Simulation summary

1. orthorhombic HfPtSi2 (space group Pmc21, #26): MACE-MPA-0 (machine-learned potential) (remark: doubtful: it relaxed to a cell whose proportions differ from the given one's by over 8%) cell volume per atom 16.5 Å3/atom
2. Ga5NP4 (space group R3m), neutral P vacancy (site 3 of 4), 30-atom cell: DFT (LDA) (remark: doubtful) total magnetic moment per cell 0.000 Bohr magnetons, largest local magnetic moment (spin contribution) 0.000 Bohr magnetons